{"formula": "CdAu2GeS4", "sg": "#33", "xc": "DFT-r2SCAN", "elastic shear modulus [GPa]": 11, "elastic modulus [GPa]": 28}
{"formula": "Na2CuFeO4", "sg": "#10", "xc": "r²SCAN+U", "elastic shear modulus [GPa]": 80, "elastic modulus [GPa]": 198}
{"formula": "Ba2RuO5", "sg": "I4mm", "xc": "DFT-r2SCAN", "elastic shear modulus [GPa]": 22, "elastic modulus [GPa]": 59}
{"formula": "Li2VF5", "sg": "C2/c", "xc": "r²SCAN+U", "elastic shear modulus [GPa]": 30, "elastic modulus [GPa]": 77}
{"formula": "Cs6Hg4Cd", "sg": "#186", "xc": "r²SCAN+rVV10", "elastic shear modulus [GPa]": 2, "elastic modulus [GPa]": 6}
{"formula": "Th2AsON", "sg": "#156", "xc": "DFT-r2SCAN", "elastic shear modulus [GPa]": 74, "elastic modulus [GPa]": 188}
{"formula": "Au3Tl2Te2", "sg": "#199", "xc": "r²SCAN+rVV10", "elastic shear modulus [GPa]": 9, "elastic modulus [GPa]": 26}
{"formula": "Bi2MnScO6", "sg": "#15", "xc": "r²SCAN+U", "elastic shear modulus [GPa]": 61, "elastic modulus [GPa]": 151}
{"formula": "Ta5Sb4", "sg": "I4/m", "xc": "DFT-r2SCAN", "elastic shear modulus [GPa]": 58, "elastic modulus [GPa]": 148}
{"formula": "Ca2Sn3O8", "sg": "#12", "xc": "r²SCAN+rVV10", "elastic shear modulus [GPa]": 52, "elastic modulus [GPa]": 136}
{"formula": "Ba3Sr4O7", "sg": "#166", "xc": "DFT-r2SCAN", "elastic shear modulus [GPa]": 48, "elastic modulus [GPa]": 121}
{"formula": "Mn4GaAl5", "sg": "#123", "xc": "DFT-r2SCAN", "elastic shear modulus [GPa]": 69, "elastic modulus [GPa]": 170}
{"formula": "Sc2CrC3", "sg": "Pbam", "xc": "DFT-r2SCAN", "elastic shear modulus [GPa]": 129, "elastic modulus [GPa]": 311}
{"formula": "AlTiN2", "sg": "#123", "xc": "DFT-r2SCAN", "elastic shear modulus [GPa]": 203, "elastic modulus [GPa]": 490, "observed": "Ti0.5Al0.5N (alloy): Young's modulus = 450 GPa (film, approximate, sputtered coating, residual stress -1.5 GPa)"}
{"formula": "HfTa2N", "sg": "I4/mmm", "xc": "DFT-r2SCAN", "elastic shear modulus [GPa]": 108, "elastic modulus [GPa]": 281}
{"formula": "Fe3Co4Al", "sg": "P4/mmm", "xc": "DFT-r2SCAN", "elastic shear modulus [GPa]": 122, "elastic modulus [GPa]": 304}